compound & system & method & remark & ¹⁷O QCC (C_Q) [MHz] \\
\hline
amorphous gallium zinc oxide with an atomic Ga:Zn ratio of 5:1 & O atom (bonded to 3 Ga; 2.75 Å from the defect) at an O vacancy holding two H (charge +2; as one H on metal and a hydroxyl; the missing O was bonded to 3 Ga; nearest metals Ga at 1.8 Å, Ga at 2.0 Å, Ga at 2.2 Å, Ga at 3.1 Å and Zn at 3.6 Å) & LAK on r²SCAN geometries & such values missed their lab check; a learned potential made the glass & 4.78 \\